Within r²SCAN+rVV10, the Kᵢ defect in MgHg₂Cd₂Te₅ (space group I4̄m2) (remark: may include the filling of a band) is found to have an insertion voltage for a single K atom of 0.58 V.